Mg2Mn3O8 (P6_3mc, No. 186), (10-10) surface by r²SCAN+U → ionization potential 6.7 eV
CF-type monocalcium aluminate, (100) surface by r²SCAN+rVV10 → ionization potential 3.4 eV
HgCdO2 (C2/m, No. 12), (11-1) surface by r²SCAN+rVV10 → ionization potential 5.5 eV
Sr2CaO3 (P-3m1), (11-22) surface by r²SCAN → ionization potential 4.0 eV
AgPtAsS2 (Cmc2_1, No. 36), (010) surface by r²SCAN+rVV10 → ionization potential 4.4 eV
SrZnOSe (P6_3mc, No. 186), (10-10) surface by r²SCAN → ionization potential 5.1 eV
Cd2ZnSe3 (Imm2, No. 44), (100) surface by r²SCAN+rVV10 → ionization potential 5.9 eV
BiScO4 (Cmmm, No. 65), (100) surface by r²SCAN → ionization potential 7.8 eV
HoAlO3 (Pnma), (121) surface by r²SCAN (remark: 4f levels left out) → ionization potential 6.7 eV
Sc2V2O7 (C2/m, No. 12), (11-1) surface by r²SCAN+U+rVV10 → ionization potential 5.3 eV
Na3Mg2F7 (I4/mmm, No. 139), (001) surface by r²SCAN+rVV10 → ionization potential 8.0 eV
AlAsO3 (R-3), (0001) surface by r²SCAN+rVV10 → ionization potential 6.0 eV
enargite (Cu3AsS4), (110) surface by r²SCAN → ionization potential 5.0 eV
Na3AlP2 (Ibam), (010) surface by r²SCAN+rVV10 → ionization potential 2.8 eV
β-arsenic tritelluride, (0001) surface by r²SCAN+rVV10 → ionization potential 5.0 eV
ilmenite-type TlSbO3 (R-3), (0001) surface by r²SCAN+rVV10 → ionization potential 5.5 eV
YZn8In7Al8O32 (C2/m, No. 12), (021) surface by r²SCAN → ionization potential 6.4 eV
lithium samarium tungstate (P-1, No. 2), (100) surface by r²SCAN (remark: 4f levels left out) → ionization potential 7.3 eV
manganese selenite (Pnma, No. 62), (001) surface by r²SCAN+rVV10 → ionization potential 5.4 eV
RbNbSBr4 (C2, No. 5), (100) surface by r²SCAN → ionization potential 7.1 eV
Sr4ZrO6 (R-3c), (11-20) surface by r²SCAN → ionization potential 4.1 eV
Cd3BeS4 (I-42m, No. 121), (102) surface by r²SCAN+rVV10 → ionization potential 6.4 eV
LuPtP (Pnma, No. 62), (210) surface by r²SCAN → ionization potential 3.9 eV
Sr2CaP2 (Cmc2_1, No. 36), (130) surface by r²SCAN → ionization potential 3.2 eV